According to DFT (r2SCAN), ScV$_2$Al$_4$ (space group I4/mmm) has a modulus of the vanadium nuclear quadrupole coupling e²Qq/h of 7.62 MHz, a position of the highest-frequency peak in the vanadium NQR spectrum of 1.63 MHz, an electric field gradient V$_{zz}$ at Al of -2.50 ×10²¹ V/m², an Al-site field-gradient asymmetry parameter of 0.45, a modulus of the aluminum nuclear quadrupole coupling e²Qq/h of 8.85 MHz and a position of the highest-frequency peak in the aluminum NQR spectrum of 2.56 MHz.
At the DFT (r2SCAN) level, CsBiTeO$_6$ (space group P312) shows a modulus of the oxygen nuclear quadrupole coupling e²Qq/h of 6.92 MHz and a position of the highest-frequency peak in the oxygen NQR spectrum of 1.84 MHz.
According to DFT (r2SCAN), Ti2Ta2Rh (space group I4/mmm) has a modulus of the tantalum nuclear quadrupole coupling e²Qq/h of 1251 MHz, a position of the highest-frequency peak in the tantalum NQR spectrum of 268 MHz, an electric field gradient V$_{zz}$ at Rh of -7.06 ×10²¹ V/m² and a Rh-site field-gradient asymmetry parameter of 0.00.
According to DFT (r2SCAN), V$_2$MnCoIr$_2$Al$_2$ (space group P$\bar{4}$m2) has a modulus of the manganese nuclear quadrupole coupling e²Qq/h of 4.52 MHz, a position of the highest-frequency peak in the manganese NQR spectrum of 1.36 MHz, an electric field gradient V$_{zz}$ at Co of -0.15 ×10²¹ V/m², a Co-site field-gradient asymmetry parameter of 0.00, a modulus of the cobalt nuclear quadrupole coupling e²Qq/h of 1.53 MHz and a position of the highest-frequency peak in the cobalt NQR spectrum of 0.328 MHz.
At the DFT (r2SCAN) level, RbMnRuAs$_2$ (space group I$\bar{4}$m2) shows a modulus of the manganese nuclear quadrupole coupling e²Qq/h of 35.6 MHz, a position of the highest-frequency peak in the manganese NQR spectrum of 10.7 MHz, an electric field gradient V$_{zz}$ at Ru of -1.96 ×10²¹ V/m², a Ru-site field-gradient asymmetry parameter of 0.00, a modulus of the ruthenium nuclear quadrupole coupling e²Qq/h of 21.8 MHz and a position of the highest-frequency peak in the ruthenium NQR spectrum of 6.53 MHz.
At the DFT (r2SCAN) level, Na$_2$BeS$_2$ (space group Ibam) shows a modulus of the beryllium nuclear quadrupole coupling e²Qq/h of 0.0083 MHz, a position of the highest-frequency peak in the beryllium NQR spectrum of 0.0043 MHz, an electric field gradient V$_{zz}$ at S of -4.24 ×10²¹ V/m², a S-site field-gradient asymmetry parameter of 0.13, a modulus of the sulfur nuclear quadrupole coupling e²Qq/h of 7.11 MHz and a position of the highest-frequency peak in the sulfur NQR spectrum of 3.56 MHz.
At the DFT (r2SCAN) level, CuInHfS$_3$ (space group Cmcm) shows a modulus of the indium nuclear quadrupole coupling e²Qq/h of 42.5 MHz, a position of the highest-frequency peak in the indium NQR spectrum of 7.05 MHz, an electric field gradient V$_{zz}$ at Hf of 8.35 ×10²¹ V/m², a Hf-site field-gradient asymmetry parameter of 0.18, a modulus of the hafnium nuclear quadrupole coupling e²Qq/h of 680 MHz and a position of the highest-frequency peak in the hafnium NQR spectrum of 145 MHz.
According to DFT (r2SCAN), Zr$_4$AlSi (space group P4/mcc) has a modulus of the aluminum nuclear quadrupole coupling e²Qq/h of 4.27 MHz, a position of the highest-frequency peak in the aluminum NQR spectrum of 1.28 MHz, an electric field gradient V$_{zz}$ at Si of 4.83 ×10²¹ V/m² and a Si-site field-gradient asymmetry parameter of 0.00.
According to r²SCAN+rVV10, Tl$_2$CaInBr$_5$ (space group Cmc2$_1$) has a modulus of the indium nuclear quadrupole coupling e²Qq/h of 95.2 MHz and a position of the highest-frequency peak in the indium NQR spectrum of 15.6 MHz.
According to r²SCAN+rVV10, Cs$_2$TiTe$_3$ (space group Cmcm) has a modulus of the titanium nuclear quadrupole coupling e²Qq/h of 8.00 MHz and a position of the highest-frequency peak in the titanium NQR spectrum of 1.65 MHz.
At the DFT (r2SCAN) level, ThAu$_2$Ge$_2$ (space group I4/mmm) shows a modulus of the germanium nuclear quadrupole coupling e²Qq/h of 27.2 MHz and a position of the highest-frequency peak in the germanium NQR spectrum of 4.53 MHz.
According to r²SCAN+rVV10, 1T-HfS$_2$ (space group P$\bar{3}$m1) has a modulus of the sulfur nuclear quadrupole coupling e²Qq/h of 0.698 MHz and a position of the highest-frequency peak in the sulfur NQR spectrum of 0.349 MHz.
At the DFT (r2SCAN) level, RbBa$_2$Os$_3$O$_{12}$ (space group R$\bar{3}$m) shows a modulus of the barium nuclear quadrupole coupling e²Qq/h of 38.8 MHz and a position of the highest-frequency peak in the barium NQR spectrum of 19.4 MHz.
According to r²SCAN+U, Na$_3$Fe(SO$_4$)$_3$ (space group R$\bar{3}$) has a modulus of the sulfur nuclear quadrupole coupling e²Qq/h of 5.09 MHz and a position of the highest-frequency peak in the sulfur NQR spectrum of 2.90 MHz.
At the DFT (r2SCAN) level, KBi(SO$_4$)Cl$_2$ (space group P2$_1$2$_1$2$_1$) shows a modulus of the bismuth nuclear quadrupole coupling e²Qq/h of 411 MHz, a position of the highest-frequency peak in the bismuth NQR spectrum of 65.1 MHz, an electric field gradient V$_{zz}$ at S of -1.46 ×10²¹ V/m², a S-site field-gradient asymmetry parameter of 0.26, a modulus of the sulfur nuclear quadrupole coupling e²Qq/h of 2.44 MHz and a position of the highest-frequency peak in the sulfur NQR spectrum of 1.24 MHz.
According to DFT (r2SCAN), HfZr$_4$TiSi$_4$ (space group P4/m) has a modulus of the zirconium nuclear quadrupole coupling e²Qq/h of 6.87 MHz, a position of the highest-frequency peak in the zirconium NQR spectrum of 2.05 MHz, an electric field gradient V$_{zz}$ at Ti of 0.10 ×10²¹ V/m², a Ti-site field-gradient asymmetry parameter of 0.00, a modulus of the titanium nuclear quadrupole coupling e²Qq/h of 0.584 MHz and a position of the highest-frequency peak in the titanium NQR spectrum of 0.125 MHz.